First-principles data

PET-OMat-S (machine-learned potential) run on TaIr5 (C2/m) (remark: without LO-TO splitting) finished: highest phonon wavenumber at q = 0 (without LO–TO splitting) = 171 cm-1
PBEsol run on GaFe5Si2 (I4/mmm) (remark: without LO-TO splitting) finished: highest phonon wavenumber at q = 0 (without LO–TO splitting) = 380 cm-1
PBEsol run on SnNi5Mg (P4/mmm) (remark: without LO-TO splitting) finished: highest phonon wavenumber at q = 0 (without LO–TO splitting) = 371 cm-1
PET-OMat-S (machine-learned potential) run on ScAuPd4 (F-43m) (remark: without LO-TO splitting) finished: highest phonon wavenumber at q = 0 (without LO–TO splitting) = 317 cm-1